Computed values

Formula  Symmetry  Theory  Remark  Excess enthalpy over a mechanical mixture of I4̄m2 BaVNiSb₂ and I4̄m2 CaVNiSb₂ [meV atom⁻¹]
BaCaV₂Ni₂Sb₄  C222, no. 21  AM05  doubtful: it includes the strain energy of another functional's geometry  16.38